Calculated properties

With PBEsol, we obtain for Pd<sub>2</sub>CuIn (space group P4/mmm) a formation energy of -0.4 eV/atom. With LDA, we obtain for BaPb<sub>2</sub>Ta<sub>2</sub>O<sub>8</sub> (space group R3m) an electron effective mass of 0.93 m_e. With PET-MAD-S 1.6 (machine-learned potential), we obtain for In3BNAs3 (space group Cm) a shear modulus (Hill average) of 25.32 GPa, a Young's modulus (Hill average) of 67.53 GPa, a Poisson's ratio (Hill average) of 0.334, a longitudinal speed of sound in a polycrystal of 4.186 km/s, a transverse speed of sound in a polycrystal of 2.092 km/s and an elastic Debye temperature of 252.0 K. Calculations on SrBiSbB<sub>2</sub>O<sub>7</sub> (space group R3) with RS-DDH yield a calculated band gap of 4.3 eV.